DFT results

- amorphous SiO₂ with 4.1 OH/nm², reaction [CHO2]* + HfCl4 → Cl* + [CHO2]HfCl3 at a full inhibitor layer of HCOOH (bound by HCOOH + OH* → CHO2* + H2O; 4.1 per nm²), 1.45 nm² supercell: ωB97M-V//r2SCAN+rVV10 (remark: not checked against measurements; from a constrained structure, not a true saddle; one patch of a glass that a learned potential made; the slab has a lower form) E_TS relative to the separated reactants -0.06 eV, activation energy from the adsorbed state 1.33 eV